Relaxed structures from a DFT study of Ti substituting for Al at the coincidence interface of Al3Sc(111) with two sheets of graphene

They can include metastable forms and reference structures, such as a clean host or a free molecule. Learned potentials proposed many of the starting structures, and made any amorphous part.

A periodic cell (Al80Sc27Ti), relaxed in r2SCAN+rVV10:
108
Lattice="12.2402 0 0 0 12.2402 0 0 0 12.2402" pbc="T T T"
Al 2.011 2.04 0.041
Al 6.12 2.04 0.001
Al 10.229 2.041 0.042
Al 2.051 6.12 0.004
Al 10.191 6.121 0.002
Sc 0.001 8.16 0.008
Sc 4.08 8.16 0.002
Sc 8.161 8.16 -0.001
Al 2.05 10.199 0.003
Al 6.12 10.197 -0.001
Al 10.191 10.2 0.002
Al 2.009 0.044 2.042
Al 6.12 0 2.04
Al 10.232 0.045 2.04
Ti 0.001 2.04 2.04
Al 4.073 2.04 2.041
Al 8.168 2.04 2.04
Al 2.01 4.035 2.041
Al 10.233 4.036 2.039
Al 6.122 4.08 2.04
Al 0.001 6.112 2.04
Al 4.075 6.114 2.041
Al 8.166 6.114 2.041
Al 2.046 8.161 2.041
Al 6.121 8.16 2.04
Al 10.196 8.159 2.04
Al 0.001 10.208 2.041
Al 4.076 10.207 2.04
Al 8.167 10.206 2.04
Al 2.013 2.039 4.039
Al 10.231 2.04 4.04
Al 6.122 2.04 4.08
Sc 0.001 4.122 4.123
Sc 4.094 4.085 4.085
Sc 8.151 4.085 4.084
Al 2.051 6.121 4.079
Al 6.122 6.124 4.082
Al 10.191 6.121 4.078
Sc 0.001 8.16 4.073
Sc 4.081 8.16 4.081
Sc 8.162 8.16 4.079
Al 2.051 10.199 4.079
Al 6.121 10.197 4.083
Al 10.191 10.2 4.077
Sc 0.001 12.199 4.122
Sc 4.093 12.235 4.085
Sc 8.15 12.235 4.085
Al 2.052 0.004 6.121
Al 10.191 0.003 6.122
Al 0 2.04 6.114
Al 4.075 2.04 6.115
Al 8.167 2.04 6.115
Al 2.052 4.076 6.122
Al 6.122 4.081 6.124
Al 10.191 4.077 6.121
Al 0.001 6.129 6.129
Al 4.084 6.122 6.123
Al 8.157 6.122 6.123
Al 2.041 8.16 6.121
Al 6.122 8.16 6.123
Al 10.202 8.161 6.121
Al 0.002 10.191 6.13
Al 4.084 10.198 6.123
Al 8.157 10.198 6.123
Al 6.121 12.239 6.125
Sc 0.002 0.006 8.161
Sc 4.08 0 8.161
Sc 8.16 0 8.16
Al 2.049 2.04 8.16
Al 6.121 2.04 8.161
Al 10.193 2.04 8.161
Sc 0 4.074 8.16
Sc 4.082 4.08 8.161
Sc 8.162 4.08 8.16
Al 2.042 6.12 8.16
Al 6.121 6.121 8.161
Al 10.2 6.121 8.162
Sc 0.001 8.16 8.161
Sc 4.082 8.16 8.159
Sc 8.16 8.16 8.162
Al 2.042 10.199 8.159
Al 6.12 10.199 8.16
Al 10.2 10.2 8.161
Al 2.051 0.003 10.2
Al 6.12 -0.001 10.197
Al 10.19 0.004 10.199
Al 0.001 2.04 10.207
Al 4.075 2.041 10.206
Al 8.166 2.04 10.206
Al 2.051 4.077 10.199
Al 6.121 4.082 10.196
Al 10.19 4.076 10.2
Al 0 6.129 10.191
Al 4.085 6.123 10.198
Al 8.158 6.122 10.198
Al 2.04 8.16 10.2
Al 6.12 8.16 10.198
Al 10.201 8.16 10.2
Al 0 10.191 10.192
Al 4.085 10.198 10.198
Al 8.157 10.198 10.198
Sc 0.001 4.121 12.199
Sc 4.092 4.085 12.236
Sc 8.148 4.085 12.236
Al 6.121 6.124 12.239
Sc 0 12.199 12.198
Sc 4.091 12.236 12.237
Sc 8.148 12.236 12.237

A periodic cell (Al80Sc27Ti, net moment 2 μB), relaxed in r2SCAN+rVV10:
108
Lattice="12.2402 0 0 0 12.2402 0 0 0 12.2402" pbc="T T T"
Al 2.028 2.04 0.03
Al 6.12 2.04 0.001
Al 10.212 2.041 0.031
Al 2.049 6.12 0.004
Al 10.192 6.121 0.003
Sc 0.001 8.16 0.007
Sc 4.08 8.16 0.001
Sc 8.162 8.16 -0.001
Al 2.049 10.199 0.004
Al 6.12 10.196 0
Al 10.192 10.2 0.003
Al 2.026 0.033 2.041
Al 6.12 -0.001 2.041
Al 10.214 0.034 2.041
Ti 0.001 2.04 2.04
Al 4.087 2.04 2.041
Al 8.154 2.04 2.04
Al 2.027 4.046 2.04
Al 10.215 4.047 2.039
Al 6.122 4.081 2.04
Al 0.001 6.112 2.04
Al 4.077 6.116 2.041
Al 8.164 6.116 2.04
Al 2.045 8.161 2.041
Al 6.121 8.16 2.04
Al 10.197 8.16 2.04
Al 0.001 10.208 2.041
Al 4.077 10.204 2.041
Al 8.164 10.204 2.04
Al 2.03 2.039 4.05
Al 6.122 2.04 4.081
Al 10.214 2.04 4.051
Sc 0.001 4.111 4.112
Sc 4.095 4.085 4.085
Sc 8.149 4.085 4.085
Al 2.05 6.121 4.078
Al 6.122 6.124 4.081
Al 10.193 6.121 4.077
Sc 0.001 8.16 4.074
Sc 4.08 8.16 4.082
Sc 8.162 8.16 4.08
Al 2.05 10.199 4.078
Al 6.121 10.196 4.082
Al 10.193 10.2 4.077
Sc 0.001 12.21 4.112
Sc 4.094 12.235 4.085
Sc 8.148 12.235 4.085
Al 2.05 0.004 6.121
Al 6.121 -0.001 6.125
Al 10.193 0.003 6.122
Al 0.001 2.04 6.115
Al 4.077 2.04 6.118
Al 8.165 2.04 6.117
Al 2.05 4.076 6.122
Al 6.122 4.08 6.125
Al 10.193 4.076 6.121
Al 0.002 6.128 6.129
Al 4.083 6.122 6.123
Al 8.159 6.122 6.123
Al 2.04 8.16 6.121
Al 6.122 8.16 6.122
Al 10.202 8.161 6.121
Al 0.001 10.192 6.129
Al 4.082 10.199 6.123
Al 8.158 10.198 6.123
Sc 0.002 0.006 8.161
Sc 4.08 0 8.161
Sc 8.161 0 8.16
Al 2.047 2.04 8.16
Al 6.121 2.04 8.161
Al 10.195 2.04 8.161
Sc 0 4.074 8.16
Sc 4.081 4.08 8.161
Sc 8.162 4.08 8.16
Al 2.041 6.12 8.16
Al 6.121 6.121 8.161
Al 10.201 6.121 8.161
Sc 0.001 8.16 8.161
Sc 4.08 8.16 8.159
Sc 8.161 8.16 8.162
Al 2.041 10.2 8.16
Al 6.121 10.2 8.16
Al 10.201 10.2 8.161
Al 2.049 0.004 10.2
Al 6.12 0 10.196
Al 10.192 0.004 10.199
Al 0.001 2.04 10.206
Al 4.077 2.04 10.204
Al 8.164 2.04 10.204
Al 2.049 4.077 10.199
Al 6.121 4.081 10.196
Al 10.192 4.076 10.2
Al 0 6.128 10.192
Al 4.083 6.122 10.198
Al 8.159 6.122 10.198
Al 2.04 8.16 10.2
Al 6.12 8.16 10.199
Al 10.202 8.16 10.2
Al 0 10.192 10.192
Al 4.083 10.199 10.198
Al 8.159 10.199 10.198
Sc 0.001 4.111 12.209
Sc 4.093 4.085 12.236
Sc 8.147 4.086 12.236
Al 6.121 6.124 12.239
Sc 0.001 12.209 12.209
Sc 4.092 12.235 12.236
Sc 8.147 12.235 12.236

A periodic cell (Al53C64Sc18Ti), relaxed in r2SCAN+rVV10 with the first 44 atoms held:
136
Lattice="8.6554 4.9972 0 -8.6554 4.9972 0 0 0 22.6063" pbc="T T T"
C -0.731 1.244 16.466
C 2.155 1.244 16.472
C -2.894 2.493 16.453
C -0.009 2.493 16.47
C 1.433 2.492 16.475
C 4.319 2.493 16.47
C -5.058 3.741 16.466
C -2.172 3.741 16.467
C -0.73 3.742 16.472
C 2.155 3.742 16.477
C 3.598 3.743 16.466
C 6.482 3.743 16.467
C -7.221 4.992 16.475
C -4.337 4.991 16.477
C -2.893 4.991 16.479
C -0.01 4.992 16.477
C 1.433 4.992 16.479
C 4.319 4.992 16.453
C 5.761 4.992 16.453
C 8.646 4.992 16.477
C -5.058 6.242 16.475
C -2.172 6.242 16.477
C -0.73 6.241 16.475
C 2.155 6.242 16.467
C 3.598 6.241 16.453
C 6.482 6.241 16.453
C -2.894 7.49 16.472
C -0.008 7.489 16.477
C 1.434 7.49 16.472
C 4.319 7.49 16.453
C -0.73 8.739 16.479
C 2.155 8.739 16.47
Al -2.2 2.061 20.087
Al 0.738 2.064 20.078
Al -6.503 4.604 20.078
Al -0.728 4.604 20.079
Al 5.04 4.607 20.087
Al -5.081 7.057 20.078
Al -2.149 7.057 20.079
Al 0.686 7.061 20.079
Al 3.625 7.058 20.087
Sc -3.615 4.575 20.22
Sc 2.155 4.575 20.22
Sc 7.925 4.575 20.22
Sc -0.73 2.917 0.009
Sc 5.04 2.917 0.008
Sc 2.153 7.914 0.008
Sc -0.732 6.253 2.349
Al -0.733 1.257 2.361
Sc 2.155 1.257 2.351
Al -5.06 3.757 2.353
Al -2.177 3.754 2.355
Al 0.71 3.753 2.356
Al 3.594 3.757 2.352
Al 6.482 3.758 2.359
Al -3.616 6.25 2.351
Al 2.151 6.25 2.351
Sc 5.036 6.254 2.351
Al 0.706 8.756 2.356
Al -2.176 2.098 4.737
Al 0.711 2.097 4.739
Al 3.598 2.094 4.733
Al -6.507 4.598 4.74
Sc -3.62 4.588 4.734
Al -0.733 4.586 4.74
Sc 2.153 4.589 4.735
Al 5.04 4.597 4.741
Al -2.174 7.091 4.729
Al 0.709 7.091 4.728
Al 3.594 7.09 4.735
Sc 7.922 4.601 4.753
Sc -0.735 2.916 7.118
Sc 5.053 2.929 7.083
Al -5.049 5.42 7.147
Al -2.196 5.403 7.138
Al 0.726 5.403 7.138
Al 3.579 5.419 7.148
Al -0.734 7.946 7.127
Sc 2.134 7.926 7.082
Al 0.686 0.429 7.177
Al -3.619 2.946 7.154
Al 2.15 2.947 7.154
Al 6.5 5.426 7.178
Sc -0.735 6.283 9.446
Sc 2.139 1.283 9.532
Al -5.041 3.791 9.514
Al 3.569 3.793 9.515
Al -3.602 6.227 9.55
Al 2.133 6.225 9.549
Sc 5.048 6.28 9.533
Al 0.644 8.864 9.55
Al -2.219 3.751 9.568
Al 0.75 3.752 9.569
Al 6.541 3.864 9.551
Ti -0.73 1.346 10.703
C -0.005 0.082 12.834
C -2.173 1.339 12.764
C 0.725 1.339 12.765
C -1.443 2.596 12.829
C -0.005 2.596 12.83
C 7.213 5.079 12.833
C 5.032 6.337 12.848
C 2.175 1.339 12.851
C -4.336 2.588 12.916
C 2.888 2.589 12.917
C -6.496 3.834 12.948
C -3.607 3.841 12.947
C -2.172 3.848 12.924
C 0.724 3.848 12.925
C 2.159 3.841 12.948
C 5.048 3.835 12.947
C 6.484 3.828 12.928
C -5.768 5.088 12.917
C 4.32 5.088 12.916
C 0.724 8.825 12.93
C 4.328 2.588 12.97
C -4.328 5.088 12.971
C -1.447 5.089 12.983
C -0.001 5.088 12.984
C 2.88 5.088 12.97
C -3.607 6.336 12.99
C -2.167 6.336 13.008
C 0.719 6.336 13.008
C 2.159 6.336 12.989
C -1.447 7.585 12.986
C -0.001 7.585 12.986
C 2.88 7.585 12.969
Al 0.733 0.433 22.541
Al -3.617 2.889 22.542
Al 2.154 2.888 22.542
Al -5.078 5.428 22.541
Al -2.151 5.429 22.539
Al 0.691 5.428 22.54
Al 3.617 5.428 22.541
Al 6.463 5.428 22.543
Al -0.731 7.888 22.543

A periodic cell (Al53C64Sc18Ti), relaxed in r2SCAN+rVV10 with the first 44 atoms held:
136
Lattice="8.6554 4.9972 0 -8.6554 4.9972 0 0 0 22.6063" pbc="T T T"
C -0.731 1.244 16.466
C 2.155 1.244 16.472
C -2.894 2.493 16.453
C -0.009 2.493 16.47
C 1.433 2.492 16.475
C 4.319 2.493 16.47
C -5.058 3.741 16.466
C -2.172 3.741 16.467
C -0.73 3.742 16.472
C 2.155 3.742 16.477
C 3.598 3.743 16.466
C 6.482 3.743 16.467
C -7.221 4.992 16.475
C -4.337 4.991 16.477
C -2.893 4.991 16.479
C -0.01 4.992 16.477
C 1.433 4.992 16.479
C 4.319 4.992 16.453
C 5.761 4.992 16.453
C 8.646 4.992 16.477
C -5.058 6.242 16.475
C -2.172 6.242 16.477
C -0.73 6.241 16.475
C 2.155 6.242 16.467
C 3.598 6.241 16.453
C 6.482 6.241 16.453
C -2.894 7.49 16.472
C -0.008 7.489 16.477
C 1.434 7.49 16.472
C 4.319 7.49 16.453
C -0.73 8.739 16.479
C 2.155 8.739 16.47
Al -2.2 2.061 20.087
Al 0.738 2.064 20.078
Al -6.503 4.604 20.078
Al -0.728 4.604 20.079
Al 5.04 4.607 20.087
Al -5.081 7.057 20.078
Al -2.149 7.057 20.079
Al 0.686 7.061 20.079
Al 3.625 7.058 20.087
Sc -3.615 4.575 20.22
Sc 2.155 4.575 20.22
Sc 7.925 4.575 20.22
Al -0.736 1.254 2.311
Sc 2.143 1.258 2.308
Al 3.588 3.748 2.315
Al -5.069 3.758 2.316
Al -2.18 3.754 2.305
Al 0.708 3.755 2.312
Al 6.481 3.757 2.305
Al 2.149 6.248 2.304
Sc 5.033 6.249 2.307
Al -3.628 6.254 2.315
Sc -0.735 6.254 2.306
Al 0.708 8.756 2.314
Al -2.175 2.084 4.679
Al 0.711 2.087 4.685
Al -6.483 4.616 4.728
Sc -3.599 4.576 4.656
Al -0.728 4.586 4.679
Sc 2.148 4.593 4.678
Al 5.032 4.581 4.658
Sc 7.916 4.589 4.677
Al -5.077 7.053 4.726
Al -2.179 7.085 4.666
Al 0.712 7.094 4.657
Al 3.592 7.091 4.665
Sc -0.742 2.926 7.026
Sc 5.061 2.963 7.002
Sc 2.126 7.88 7.002
Al 0.732 0.422 7.09
Al 2.164 2.904 7.09
Al -3.647 2.969 7.052
Ti -5.057 5.421 7.144
Al -2.229 5.424 7.051
Al 0.725 5.389 7.06
Al 3.566 5.406 7.063
Al 6.512 5.421 7.059
Al -0.736 7.951 7.06
Al -5.028 3.734 9.428
Al -3.582 6.236 9.433
Sc 5.035 6.234 9.364
Sc -0.717 6.268 9.362
Al -0.772 1.203 9.484
Sc 2.106 1.282 9.513
Al -2.234 3.789 9.495
Al 0.74 3.815 9.49
Al 3.552 3.771 9.497
Al 6.499 3.755 9.504
Al 2.162 6.239 9.502
Al 0.675 8.78 9.508
C 0.064 0.114 13.124
C -2.098 1.364 13.112
C 0.785 1.364 13.108
C 2.229 1.365 13.098
C -4.263 2.615 13.113
C -1.377 2.614 13.118
C 0.064 2.615 13.119
C 2.951 2.615 13.111
C 4.394 2.614 13.122
C -6.427 3.862 13.121
C -3.541 3.863 13.119
C -2.099 3.863 13.122
C 0.787 3.863 13.126
C 2.228 3.864 13.124
C 5.115 3.862 13.122
C 6.557 3.863 13.13
C -5.704 5.111 13.105
C -4.262 5.112 13.116
C -1.377 5.112 13.131
C 0.065 5.113 13.135
C 2.95 5.112 13.124
C 4.392 5.112 13.113
C 7.279 5.112 13.125
C -3.541 6.362 13.124
C -2.099 6.362 13.134
C 0.787 6.362 13.138
C 2.229 6.362 13.13
C 5.114 6.362 13.104
C -1.377 7.611 13.138
C 0.065 7.611 13.14
C 2.95 7.611 13.123
C 0.786 8.86 13.131
Al 0.73 0.433 22.52
Al -3.62 2.887 22.523
Al 2.15 2.888 22.521
Al -5.083 5.428 22.52
Al -2.153 5.431 22.52
Al 0.69 5.427 22.519
Al 3.616 5.428 22.52
Al 6.46 5.426 22.52
Al -0.734 7.886 22.522
Sc -0.735 2.917 22.583
Sc 5.035 2.915 22.586
Sc 2.151 7.917 22.584

A periodic cell (Al53C64Sc18Ti), relaxed in r2SCAN+rVV10 with the first 44 atoms held:
136
Lattice="8.6554 4.9972 0 -8.6554 4.9972 0 0 0 22.6063" pbc="T T T"
C -0.731 1.244 16.466
C 2.155 1.244 16.472
C -2.894 2.493 16.453
C -0.009 2.493 16.47
C 1.433 2.492 16.475
C 4.319 2.493 16.47
C -5.058 3.741 16.466
C -2.172 3.741 16.467
C -0.73 3.742 16.472
C 2.155 3.742 16.477
C 3.598 3.743 16.466
C 6.482 3.743 16.467
C -7.221 4.992 16.475
C -4.337 4.991 16.477
C -2.893 4.991 16.479
C -0.01 4.992 16.477
C 1.433 4.992 16.479
C 4.319 4.992 16.453
C 5.761 4.992 16.453
C 8.646 4.992 16.477
C -5.058 6.242 16.475
C -2.172 6.242 16.477
C -0.73 6.241 16.475
C 2.155 6.242 16.467
C 3.598 6.241 16.453
C 6.482 6.241 16.453
C -2.894 7.49 16.472
C -0.008 7.489 16.477
C 1.434 7.49 16.472
C 4.319 7.49 16.453
C -0.73 8.739 16.479
C 2.155 8.739 16.47
Al -2.2 2.061 20.087
Al 0.738 2.064 20.078
Al -6.503 4.604 20.078
Al -0.728 4.604 20.079
Al 5.04 4.607 20.087
Al -5.081 7.057 20.078
Al -2.149 7.057 20.079
Al 0.686 7.061 20.079
Al 3.625 7.058 20.087
Sc -3.615 4.575 20.22
Sc 2.155 4.575 20.22
Sc 7.925 4.575 20.22
Al -0.737 1.25 2.303
Sc 2.148 1.252 2.306
Al -5.06 3.757 2.304
Al -2.177 3.758 2.314
Al 0.701 3.758 2.314
Al 3.59 3.753 2.304
Al 6.478 3.754 2.312
Al -3.622 6.251 2.31
Sc -0.743 6.254 2.307
Al 2.142 6.255 2.314
Sc 5.035 6.253 2.306
Al 0.702 8.745 2.314
Al -2.174 2.096 4.656
Al 0.706 2.093 4.664
Al 3.595 2.084 4.677
Al -6.509 4.58 4.657
Sc -3.626 4.588 4.677
Al -0.714 4.615 4.726
Sc 2.171 4.575 4.654
Al 5.042 4.586 4.678
Sc 7.917 4.592 4.677
Al -2.175 7.083 4.684
Al 0.693 7.052 4.725
Al 3.591 7.085 4.665
Sc -0.76 2.883 7.001
Sc 5.028 2.925 7.025
Al 3.541 5.423 7.049
Sc 2.174 7.959 7.001
Al 0.68 0.408 7.062
Al -3.622 2.954 7.059
Al 2.122 2.968 7.05
Al -5.029 5.421 7.059
Al -2.155 5.418 7.09
Ti 0.713 5.419 7.142
Al 6.494 5.388 7.059
Al -0.721 7.901 7.089
Al 0.738 3.734 9.434
Sc -6.507 6.235 9.362
Al 2.185 6.238 9.43
Sc 5.051 6.267 9.361
Al -0.725 1.24 9.494
Al -5.043 3.755 9.498
Al -2.211 3.781 9.511
Al 3.532 3.789 9.484
Al 6.508 3.814 9.489
Al -3.657 6.203 9.492
Sc -0.78 6.279 9.51
Al 0.668 8.769 9.504
C 0.087 0.064 13.129
C -2.075 1.313 13.116
C 0.808 1.313 13.117
C 2.251 1.313 13.11
C -4.241 2.564 13.116
C -1.354 2.563 13.122
C 0.087 2.563 13.123
C 2.974 2.564 13.117
C 4.416 2.563 13.123
C -6.404 3.811 13.126
C -3.518 3.812 13.124
C -2.077 3.811 13.125
C 0.81 3.811 13.127
C 2.251 3.812 13.128
C 5.137 3.811 13.122
C 6.579 3.812 13.129
C -5.682 5.06 13.117
C -4.24 5.061 13.125
C -1.355 5.061 13.129
C 0.088 5.061 13.129
C 2.973 5.061 13.127
C 4.414 5.06 13.116
C 7.301 5.061 13.127
C -3.519 6.31 13.126
C -2.076 6.31 13.13
C 0.81 6.311 13.132
C 2.252 6.31 13.129
C 5.137 6.31 13.106
C -1.354 7.56 13.133
C 0.088 7.56 13.136
C 2.973 7.56 13.124
C 0.809 8.809 13.132
Al 0.731 0.431 22.518
Al -3.619 2.889 22.522
Al 2.15 2.885 22.521
Al -5.082 5.426 22.518
Al -2.155 5.43 22.52
Al 0.688 5.428 22.52
Al 3.617 5.431 22.52
Al 6.46 5.427 22.519
Al -0.736 7.885 22.521
Sc -0.733 2.919 22.584
Sc 5.035 2.917 22.582
Sc 2.149 7.912 22.585

A periodic cell (Al53C64Sc18Ti), relaxed in r2SCAN+rVV10 with the first 44 atoms held:
136
Lattice="8.6554 4.9972 0 -8.6554 4.9972 0 0 0 22.6063" pbc="T T T"
C -0.731 1.244 16.466
C 2.155 1.244 16.472
C -2.894 2.493 16.453
C -0.009 2.493 16.47
C 1.433 2.492 16.475
C 4.319 2.493 16.47
C -5.058 3.741 16.466
C -2.172 3.741 16.467
C -0.73 3.742 16.472
C 2.155 3.742 16.477
C 3.598 3.743 16.466
C 6.482 3.743 16.467
C -7.221 4.992 16.475
C -4.337 4.991 16.477
C -2.893 4.991 16.479
C -0.01 4.992 16.477
C 1.433 4.992 16.479
C 4.319 4.992 16.453
C 5.761 4.992 16.453
C 8.646 4.992 16.477
C -5.058 6.242 16.475
C -2.172 6.242 16.477
C -0.73 6.241 16.475
C 2.155 6.242 16.467
C 3.598 6.241 16.453
C 6.482 6.241 16.453
C -2.894 7.49 16.472
C -0.008 7.489 16.477
C 1.434 7.49 16.472
C 4.319 7.49 16.453
C -0.73 8.739 16.479
C 2.155 8.739 16.47
Al -2.2 2.061 20.087
Al 0.738 2.064 20.078
Al -6.503 4.604 20.078
Al -0.728 4.604 20.079
Al 5.04 4.607 20.087
Al -5.081 7.057 20.078
Al -2.149 7.057 20.079
Al 0.686 7.061 20.079
Al 3.625 7.058 20.087
Sc -3.615 4.575 20.22
Sc 2.155 4.575 20.22
Sc 7.925 4.575 20.22
Al -0.741 1.254 2.315
Sc 2.147 1.253 2.307
Al -5.061 3.746 2.316
Al -2.181 3.747 2.315
Al 0.713 3.754 2.304
Al 3.588 3.753 2.309
Al 6.479 3.752 2.312
Sc 5.036 6.243 2.309
Al -3.621 6.251 2.305
Sc -0.732 6.251 2.308
Al 2.156 6.251 2.314
Al 0.7 8.752 2.303
Al -2.216 2.096 4.729
Al 0.698 2.09 4.658
Al 3.588 2.098 4.681
Al -6.505 4.588 4.667
Sc -3.622 4.616 4.657
Al -0.739 4.587 4.666
Sc 2.145 4.586 4.678
Al 5.034 4.596 4.685
Sc 7.92 4.586 4.677
Al -2.175 7.094 4.681
Al 0.714 7.089 4.66
Al 3.63 7.092 4.729
Sc -0.689 2.93 7.004
Sc 5.034 2.921 7.024
Sc 2.101 7.928 7.003
Al 0.681 0.416 7.062
Ti -3.62 2.938 7.138
Al 2.167 2.964 7.06
Al -5.043 5.383 7.055
Al -2.203 5.382 7.057
Al 0.731 5.413 7.065
Al 3.601 5.449 7.091
Al 6.464 5.447 7.09
Al -0.755 7.961 7.06
Sc 2.127 1.284 9.364
Al -5.062 3.811 9.427
Al -2.181 3.812 9.435
Sc -0.719 6.282 9.365
Al -0.745 1.232 9.506
Al 0.714 3.791 9.505
Al 3.522 3.769 9.481
Al -3.622 6.207 9.496
Al 2.155 6.23 9.51
Sc 5.032 6.224 9.516
Al -2.115 8.765 9.488
Al 0.695 8.789 9.502
C 0.069 0.172 13.128
C -2.092 1.422 13.11
C 0.79 1.422 13.115
C 2.233 1.422 13.108
C -4.259 2.673 13.104
C -1.372 2.672 13.12
C 0.069 2.672 13.122
C 2.955 2.672 13.113
C 4.397 2.671 13.12
C -6.423 3.92 13.126
C -3.536 3.921 13.116
C -2.094 3.921 13.123
C 0.791 3.921 13.127
C 2.233 3.921 13.124
C 5.12 3.919 13.119
C 6.561 3.92 13.13
C -5.7 5.169 13.115
C -4.258 5.17 13.12
C -1.373 5.17 13.132
C 0.069 5.17 13.136
C 2.954 5.17 13.12
C 4.396 5.168 13.106
C 7.283 5.169 13.126
C -3.537 6.419 13.123
C -2.094 6.419 13.132
C 0.791 6.419 13.139
C 2.233 6.419 13.129
C 5.119 6.419 13.094
C -1.372 7.668 13.138
C 0.069 7.669 13.141
C 2.954 7.669 13.12
C 0.791 8.918 13.134
Al 0.731 0.43 22.519
Al -3.618 2.885 22.521
Al 2.153 2.889 22.52
Al -5.084 5.427 22.521
Al -2.151 5.429 22.521
Al 0.69 5.426 22.519
Al 3.618 5.425 22.519
Al 6.459 5.425 22.52
Al -0.733 7.887 22.52
Sc -0.734 2.914 22.584
Sc 5.038 2.914 22.584
Sc 2.155 7.911 22.584

A periodic cell (Al53C64Sc18Ti), relaxed in r2SCAN+rVV10 with the first 44 atoms held:
136
Lattice="8.6554 4.9972 0 -8.6554 4.9972 0 0 0 22.6063" pbc="T T T"
C -0.731 1.244 16.466
C 2.155 1.244 16.472
C -2.894 2.493 16.453
C -0.009 2.493 16.47
C 1.433 2.492 16.475
C 4.319 2.493 16.47
C -5.058 3.741 16.466
C -2.172 3.741 16.467
C -0.73 3.742 16.472
C 2.155 3.742 16.477
C 3.598 3.743 16.466
C 6.482 3.743 16.467
C -7.221 4.992 16.475
C -4.337 4.991 16.477
C -2.893 4.991 16.479
C -0.01 4.992 16.477
C 1.433 4.992 16.479
C 4.319 4.992 16.453
C 5.761 4.992 16.453
C 8.646 4.992 16.477
C -5.058 6.242 16.475
C -2.172 6.242 16.477
C -0.73 6.241 16.475
C 2.155 6.242 16.467
C 3.598 6.241 16.453
C 6.482 6.241 16.453
C -2.894 7.49 16.472
C -0.008 7.489 16.477
C 1.434 7.49 16.472
C 4.319 7.49 16.453
C -0.73 8.739 16.479
C 2.155 8.739 16.47
Al -2.2 2.061 20.087
Al 0.738 2.064 20.078
Al -6.503 4.604 20.078
Al -0.728 4.604 20.079
Al 5.04 4.607 20.087
Al -5.081 7.057 20.078
Al -2.149 7.057 20.079
Al 0.686 7.061 20.079
Al 3.625 7.058 20.087
Sc -3.615 4.575 20.22
Sc 2.155 4.575 20.22
Sc 7.925 4.575 20.22
Al -0.738 1.254 2.319
Sc 2.147 1.256 2.311
Al -5.061 3.756 2.316
Al -2.18 3.754 2.323
Al 0.706 3.756 2.32
Al 3.59 3.754 2.311
Al 6.478 3.753 2.315
Al -3.621 6.249 2.315
Sc -0.736 6.249 2.316
Al 2.151 6.252 2.314
Sc 5.036 6.255 2.315
Al 0.705 8.752 2.311
Al -2.182 2.095 4.692
Al 0.701 2.095 4.682
Al 3.588 2.094 4.673
Al -6.51 4.591 4.674
Sc -3.627 4.593 4.698
Al -0.742 4.59 4.693
Sc 2.153 4.595 4.68
Al 5.035 4.585 4.672
Sc 7.917 4.582 4.681
Al -2.178 7.079 4.682
Al 0.709 7.088 4.671
Al 3.599 7.092 4.681
Sc -0.734 2.924 7.037
Sc 5.025 2.924 7.002
Sc 2.146 7.931 7.003
Al 0.679 0.407 7.074
Al -3.598 2.983 7.147
Al 2.152 2.961 7.075
Al -5.06 5.42 7.072
Al -2.215 5.376 7.146
Al 0.728 5.42 7.063
Al 3.583 5.424 7.066
Al 6.488 5.408 7.059
Al -0.742 7.933 7.067
Sc 2.137 1.268 9.386
Sc 5.03 6.247 9.405
Sc -0.726 6.267 9.406
Al -0.767 1.198 9.474
Al -5.02 3.768 9.488
Al 0.745 3.82 9.481
Al 3.556 3.756 9.492
Al 6.494 3.754 9.47
Al -3.61 6.22 9.49
Al 2.162 6.246 9.468
Al 0.689 8.789 9.492
Ti -2.124 3.727 9.663
C -0.757 1.215 13.106
C 0.684 1.216 13.116
C -2.922 2.465 13.077
C -1.478 2.464 13.089
C 1.407 2.466 13.116
C 2.848 2.466 13.119
C -5.087 3.715 13.107
C -3.645 3.715 13.091
C -0.756 3.714 13.089
C 0.686 3.715 13.105
C 3.57 3.714 13.11
C 5.011 3.714 13.103
C -7.249 4.964 13.121
C -5.808 4.964 13.117
C -2.923 4.965 13.092
C -1.48 4.964 13.076
C 1.407 4.963 13.103
C 2.847 4.963 13.104
C 5.735 4.962 13.09
C 7.177 4.964 13.103
C -5.085 6.214 13.117
C -3.644 6.214 13.106
C -0.757 6.215 13.079
C 0.686 6.214 13.092
C 3.568 6.213 13.09
C 5.011 6.212 13.076
C -2.922 7.463 13.102
C -1.48 7.464 13.092
C 1.407 7.463 13.105
C 2.847 7.463 13.102
C -0.757 8.713 13.106
C 0.684 8.712 13.112
Al 0.73 0.432 22.522
Al -3.618 2.888 22.525
Al 2.151 2.888 22.523
Al -5.082 5.427 22.523
Al -2.153 5.428 22.523
Al 0.688 5.427 22.521
Al 3.617 5.428 22.523
Al 6.46 5.429 22.522
Al -0.733 7.884 22.524
Sc -0.733 2.916 22.592
Sc 5.039 2.916 22.582
Sc 2.152 7.913 22.583
